First-principles data

La3Bi5O12 (#199) | r²SCAN+U | calculated band gap: 2.86 eV
CaMo3Se4 (#2) | DFT-HSE06 | calculated band gap: 1.69 eV
Ca5Si2O8F2 (P21/c) | DFT-HSE06 | calculated band gap: 6.49 eV
SrLaAlVO6 (#82) | DFT-HSE06 | calculated band gap: 2.55 eV
Zn2PdO4 (#65) | DFT-HSE06 | calculated band gap: 2.86 eV
LiZn3InS5 (#5) | DFT-HSE06 | calculated band gap: 2.88 eV
KSrSiTe3 (#14) | DFT-HSE06 | calculated band gap: 2.67 eV
AlIrO3 (P63/mmc) | TASK | calculated band gap: 2.98 eV
Hf4TiN5 (#87) | DFT-r2SCAN | calculated band gap: 0.00 eV
Bi2Mg16Cd7Te23 (#1) | HSEsol | calculated band gap: 1.50 eV
Ru7Nb3O20 (#35) | DFT-r2SCAN | calculated band gap: 0.00 eV
Ge5TeSe4 (#8) | DFT-r2SCAN | calculated band gap: 0.45 eV
RbBi3O5 (#14) | DFT-HSE06 | calculated band gap: 4.01 eV
La2GaAlN4 (#82) | DFT-HSE06 | calculated band gap: 3.20 eV
SrLaAlTiO6 (#216) | DD-RSH-CAM with spin-orbit coupling | calculated band gap: 5.60 eV
HfAsS (#129) | DFT-r2SCAN | calculated band gap: 0.00 eV